Simulation summary

hybrid DFT (HSE06) gives P$_\text{Si}$ in wurtzite-stannite copper zinc silicon selenide a zero phonon line (hole capture at charge 0) of 0.97 eV, a relaxation energy (hole capture at charge 0) of 0.38 eV, a mean phonon energy (hole capture at charge 0) of 23 meV, a lower bound on the Huang Rhys factor (hole capture at charge 0) of 16.6, a classical barrier to nonradiative capture (hole capture at charge 0) of 0.24 eV and an emission peak if radiative (hole capture at charge 0) of 0.59 eV.

hybrid DFT (HSE06) gives the (110) facet of CdHg$_{2}$MgTe$_{4}$ (space group #121) (terminated by Hg$_{2}$Te$_{2}$ over MgCdTe$_{2}$, from the bulk band edges) an ionization potential of 5.74 eV.

r2SCAN with HSE06 band edges gives V$_\text{O}$ in Bi$_{6}$HfO$_{16}$P$_{2}$ (space group #5) (2b (0 0.76 0.5), allowed μ$_{i}$ giving the lowest defect E$_{form}$) (remark: further charges may be stable) a formation energy with Fermi level in mid gap of 0.35 eV.

DFT (r2SCAN) gives the (100) surface of ErNiSn (space group Pnma) (ending in Er over NiSn) an outer atoms move out from slab middle (Er) of -0.28 Å.

DFT (r2SCAN) gives the (010) surface of V3GaN (space group Cmcm) (ending in Ga over 2 V) a surface energy of 2.33 J/m².

DFT (r2SCAN) gives a disordered solid solution of (Ta$_{x}$Ru$_{1-x}$)$_{2}$O$_{5}$ (x = 0.625) (space group #15) a mixing energy of 38.4 meV/atom, an interaction parameter of 0.574 eV per shared site, a density of 7.86 g/cm³ and a volume above Vegard's law of 0.8 %.

hybrid DFT (HSE06) gives diffusion of O-site F via O vacancies in rhombohedral lithium metatantalate (triply positive) (remark: The guest and the vacancy have formal charges of one sign, so they may repel, and be kept together only by the definition) a migration barrier (in all three dimensions) of 1.02 eV and a top of the highest hop in which the guest moves of 0.67 eV.

r2SCAN with HSE06 band edges gives Ho$_\text{Mg}$ in dolomite-type MgSnB$_{2}$O$_{6}$ (at the chemical potential limit most favorable to the defect) a formation energy with Fermi level at valence band top (charge +1) of -2.70 eV and a formation energy with Fermi level at valence band top (charge -1) of 7.68 eV.